Calculated properties

Calculations on Pd substituted for one Si atom 0.6 Å below the Si-terminated hexagonal MoSi2(10-11) surface with rev-vdW-DF2 yield a height of Pd relative to the top atomic plane of the clean surface of -0.27 Å, a Δr(Pd) relative to the lattice site of 0.32 Å, a closest palladium–silicon contact distance of 2.42 Å, a closest palladium–molybdenum contact distance of 2.81 Å, a q_Bader(Pd) of -0.47 e and a maximum atomic displacement d_max in the host of 0.16 Å.

With rev-vdW-DF2, we obtain for a single Pd-for-Ti substitution 1.3 Å deep in the Si-terminated C49-TiSi2(021) slab (setting a < c < b, Pd not retained on the lattice site) (remark: the real surface would probably be partly covered by its own adatoms) a height of Pd relative to the top atomic plane of the clean surface of -0.23 Å, a Δr(Pd) relative to the lattice site of 1.28 Å, a closest palladium–silicon contact distance of 2.39 Å, a q_Bader(Pd) of -0.63 e and a maximum atomic displacement d_max in the host of 0.91 Å.